LiTcO4·3H2O (space group P63mc) by r²SCAN+rVV10 => ⟨V_Bader⟩(Li) 3.0 Å^3, ⟨V_Bader⟩(Tc) 11.1 Å^3, ⟨V_Bader⟩(O) 16.3 Å^3, ⟨V_Bader⟩(H) 1.9 Å^3
α-phosphorus heptasulfide by r²SCAN+rVV10 => ⟨V_Bader⟩(P) 15.1 Å^3, ⟨V_Bader⟩(S) 28.7 Å^3
Cu2PS4 (space group I-42m) by r2SCAN meta-GGA => ⟨V_Bader⟩(Cu) 13.3 Å^3, ⟨V_Bader⟩(P) 10.5 Å^3, ⟨V_Bader⟩(S) 24.8 Å^3
glaserite-type thallium(I) molybdate (space group P-3m1) by r2SCAN meta-GGA => ⟨V_Bader⟩(Tl) 29.6 Å^3, ⟨V_Bader⟩(Mo) 11.1 Å^3, ⟨V_Bader⟩(O) 17.0 Å^3
Sc3BiPO (space group P2_1/m) by r2SCAN meta-GGA => ⟨V_Bader⟩(Sc) 12.1 Å^3, ⟨V_Bader⟩(Bi) 46.4 Å^3, ⟨V_Bader⟩(P) 32.6 Å^3, ⟨V_Bader⟩(O) 12.6 Å^3
La2Pd3Zn6 (space group P-62m) by r2SCAN meta-GGA => ⟨V_Bader⟩(La) 21.9 Å^3, ⟨V_Bader⟩(Pd) 22.8 Å^3, ⟨V_Bader⟩(Zn) 16.2 Å^3
Ba4Pt3O9 (space group P1) by r2SCAN meta-GGA => ⟨V_Bader⟩(Ba) 23.3 Å^3, ⟨V_Bader⟩(Pt) 14.9 Å^3, ⟨V_Bader⟩(O) 13.0 Å^3
Sc4Ag3Ga (space group R-3m) by r2SCAN meta-GGA => ⟨V_Bader⟩(Sc) 12.1 Å^3, ⟨V_Bader⟩(Ag) 27.2 Å^3, ⟨V_Bader⟩(Ga) 27.3 Å^3
Y8PtAs3Te4 (space group R-3m) by r²SCAN+rVV10 => ⟨V_Bader⟩(Y) 16.2 Å^3, ⟨V_Bader⟩(Pt) 36.6 Å^3, ⟨V_Bader⟩(As) 34.2 Å^3, ⟨V_Bader⟩(Te) 40.3 Å^3
La2CoSb4 (space group P-4m2) by r²SCAN+rVV10 => ⟨V_Bader⟩(La) 22.9 Å^3, ⟨V_Bader⟩(Co) 15.3 Å^3, ⟨V_Bader⟩(Sb) 33.1 Å^3
CaPd2Al (space group P63/mmc) by r2SCAN meta-GGA => ⟨V_Bader⟩(Ca) 13.8 Å^3, ⟨V_Bader⟩(Pd) 26.6 Å^3, ⟨V_Bader⟩(Al) 10.9 Å^3
Li2Hg2In (space group P4/mbm) by r2SCAN meta-GGA => ⟨V_Bader⟩(Li) 3.8 Å^3, ⟨V_Bader⟩(Hg) 32.1 Å^3, ⟨V_Bader⟩(In) 28.3 Å^3
WMoRh6 (space group P-6m2) by r2SCAN meta-GGA => ⟨V_Bader⟩(W) 13.1 Å^3, ⟨V_Bader⟩(Mo) 12.5 Å^3, ⟨V_Bader⟩(Rh) 14.4 Å^3
Ba(H2S)(SH)2 (space group Pmc21) by r²SCAN+rVV10 => ⟨V_Bader⟩(Ba) 27.0 Å^3, ⟨V_Bader⟩(H) 6.4 Å^3, ⟨V_Bader⟩(S) 31.3 Å^3
Ba2Pt4ZnAs3 (space group P-4m2) by r2SCAN meta-GGA => ⟨V_Bader⟩(Ba) 23.6 Å^3, ⟨V_Bader⟩(Pt) 22.9 Å^3, ⟨V_Bader⟩(Zn) 13.6 Å^3, ⟨V_Bader⟩(As) 18.7 Å^3
V2Co9Pd (space group P4/mmm) by r2SCAN meta-GGA => ⟨V_Bader⟩(V) 9.3 Å^3, ⟨V_Bader⟩(Co) 11.5 Å^3, ⟨V_Bader⟩(Pd) 14.9 Å^3
RbLi2Mg2F7 (space group I4/mmm) by r2SCAN meta-GGA => ⟨V_Bader⟩(Rb) 20.8 Å^3, ⟨V_Bader⟩(Li) 2.9 Å^3, ⟨V_Bader⟩(Mg) 4.5 Å^3, ⟨V_Bader⟩(F) 14.0 Å^3
La6Bi2ON (space group Fm-3m) by r²SCAN+rVV10 => ⟨V_Bader⟩(La) 24.7 Å^3, ⟨V_Bader⟩(Bi) 43.0 Å^3, ⟨V_Bader⟩(O) 12.5 Å^3, ⟨V_Bader⟩(N) 14.0 Å^3
LaPdAlGe2 (space group I-4m2) by r2SCAN meta-GGA => ⟨V_Bader⟩(La) 22.1 Å^3, ⟨V_Bader⟩(Pd) 20.8 Å^3, ⟨V_Bader⟩(Al) 8.9 Å^3, ⟨V_Bader⟩(Ge) 23.0 Å^3
Ba2Pt5B4 (space group C2/m) by r2SCAN meta-GGA => ⟨V_Bader⟩(Ba) 22.7 Å^3, ⟨V_Bader⟩(Pt) 20.0 Å^3, ⟨V_Bader⟩(B) 8.2 Å^3
PrZn3 (space group Pnma) by r2SCAN meta-GGA => ⟨V_Bader⟩(Pr) 21.5 Å^3, ⟨V_Bader⟩(Zn) 19.0 Å^3
C14H14BrNO3 (space group P-1) by r²SCAN+rVV10 => ⟨V_Bader⟩(C) 8.8 Å^3, ⟨V_Bader⟩(H) 6.3 Å^3, ⟨V_Bader⟩(O) 16.4 Å^3, ⟨V_Bader⟩(N) 13.2 Å^3, ⟨V_Bader⟩(Br) 37.8 Å^3
Ca3Ag2In (space group Cmmm) by r2SCAN meta-GGA => ⟨V_Bader⟩(Ca) 15.3 Å^3, ⟨V_Bader⟩(Ag) 35.6 Å^3, ⟨V_Bader⟩(In) 39.6 Å^3
RbVSe2 (space group Fddd) by r²SCAN+rVV10 => ⟨V_Bader⟩(Rb) 29.4 Å^3, ⟨V_Bader⟩(V) 12.4 Å^3, ⟨V_Bader⟩(Se) 39.7 Å^3